Task: estimate the rev-vdW-DF2 result for Pb_W in free-standing monolayer 2H-WS2 (remark: such values missed their lab check).
Answer: (−/2−) charge transition level above the VBM 1.89 eV, (−/2−) charge transition level below the CBM -0.03 eV and ε(-1/-2) vs. vacuum -4.04 eV

Task: estimate the DFT (r2SCAN) result for O interstitial in amorphous In-Ga-Zn-O (In:Ga:Zn = 1:3:2) (site hosting a peroxide anion at net defect charge 0, cation–O distances 1.87 Å (Ga) and 2.03 Å (Zn) for one atom, 2.13 Å (Zn) and 2.20 Å (In) for the other) (remark: a learned potential made the glass; not checked against measurements, and a related check on crystals missed; one site in one model; includes a lasting rearrangement of the glass).
Answer: (0/2−) charge transition level above the VBM 0.76 eV

Q: What does HSE06 on r2SCAN geometries give for an extra Cd atom in organosilicate glass (SiCOH) with two methyl groups to three Si (mean over cells' lowest sites) (remark: not checked against measurements; the glass is a bond-switching model)?
A: The (2+/+) charge transition level above the VBM is 2.33 eV and the (+/0) charge transition level above the VBM is 2.64 eV.

Q: What does r2SCAN+rVV10 + spin-orbit coupling give for Mo_Te–V_Te complex with both defects in the same Te plane of free-standing monolayer 2H-MoTe2 (remark: such values missed their lab check)?
A: The (2+/+) charge transition level above the VBM is -0.60 eV, the (2+/+) charge transition level below the CBM is 1.64 eV, the ε(+2/+1) vs. vacuum is -5.55 eV, the (−/2−) charge transition level above the VBM is 1.41 eV, the (−/2−) charge transition level below the CBM is -0.37 eV and the ε(-1/-2) vs. vacuum is -3.54 eV.

Q: What does hybrid DFT (HSE06) give for C on Be's site in wurtzite BeO [P63mc] (remark: the host's gap may be too narrow)?
A: The (2+/0) charge transition level above the VBM is 4.98 eV, the (2+/0) charge transition level below the CBM is 4.59 eV, the (0/2−) charge transition level above the VBM is 5.88 eV, the (0/2−) charge transition level below the CBM is 3.69 eV, the (2−/3−) charge transition level above the VBM is 7.13 eV and the (2−/3−) charge transition level below the CBM is 2.44 eV.

Q: What does rev-vdW-DF2 give for S adatom on free-standing monolayer h-BN (remark: such values missed their lab check)?
A: The (0/−) charge transition level above the VBM is 2.92 eV and the ε(0/-1) vs. vacuum is -3.06 eV.

Q: What does hybrid DFT (HSE06) give for a Hg-on-Si substitution in zinc-blende SiGe (ordered alloy, ground-state structure in each charge state) (remark: the spin is unsure; not checked against measurements)?
A: The (0/−) charge transition level above the VBM is 0.35 eV, the rate of change with pressure of ET − EV for the (0/-1) level is -1 meV/GPa and the pressure coefficient of the (0/-1) transition level relative to the conduction band, as depth below the CBM is -16 meV/GPa.

Q: What does hybrid DFT (HSE06) give for a pair made of a Zn-on-Al substitution and a H interstitial in 2H-aluminium nitride (minimum-energy configuration at every charge state) (remark: not checked against measurements)?
A: The (+/0) charge transition level above the VBM is 0.09 eV, the rate of change with pressure of ET − EV for the (+1/0) level is -3 meV/GPa and the pressure coefficient of the (+1/0) transition level relative to the conduction band, as depth below the CBM is 47 meV/GPa.

Task: estimate the DFT (r2SCAN) result for a Mn-on-Si substitution in 4H-carborundum (minimum-energy configuration at every charge state) (remark: its two charges lie on unlike sites or axes; not checked against measurements).
Answer: (0/−) charge transition level above the VBM 1.56 eV, rate of change with pressure of ET − EV for the (0/-1) level 12 meV/GPa and pressure coefficient of the (0/-1) transition level relative to the conduction band, as depth below the CBM -10 meV/GPa

Task: estimate the hybrid DFT (HSE06) result for interstitial Ru in monoclinic HfO2 [P21/c] (net spin 2 μB at charge +4 and 1 μB at charge +3) (remark: an unsure charge correction).
Answer: (4+/3+) charge transition level above the VBM 0.94 eV and (4+/3+) charge transition level below the CBM 4.77 eV

Task: estimate the G₀W₀@r2SCAN + r2SCAN relaxation energies result for an Au interstitial in CuAu-ordered GaAlAs2 [P-4m2] (ordered alloy) (remark: a lower state may be missing; spin-orbit coupling matters here, and is left out; less sure for a partly filled d or f shell; not converged with the cell's size; not checked against measurements).
Answer: (+/−) charge transition level above the VBM 1.39 eV

Q: What does r2SCAN+rVV10 + spin-orbit coupling give for Ta_Hf point defect in suspended monolayer 1T-HfS2 (remark: depends on the cell's size; such values missed their lab check)?
A: The (−/2−) charge transition level above the VBM is 2.01 eV, the (−/2−) charge transition level below the CBM is -0.45 eV and the ε(-1/-2) vs. vacuum is -4.63 eV.